DFT results

With HISS, we obtain for a V_O–N pair near the orthorhombic Hf₀.₅Zr₀.₅O₂(100)/amorphous Al₂O₃ heterointerface (0.7 Å into the a-Al₂O₃ from interface 1) (remark: one site in one model; a lower structure may be missing; the defect moves or rebonds away from this site; includes a wider rearrangement of the stack; not checked against measurements) a passivation reaction energy (negative if exothermic) exchanging atoms with N₂ molecules, Fermi level at mid-gap of orthorhombic Hf₀.₅Zr₀.₅O₂ of 2.74 eV and a passivation reaction energy (negative if exothermic) from NH3, releasing 3/2 H2 (Fermi level at mid-gap of orthorhombic Hf0.5Zr0.5O2) of 3.97 eV.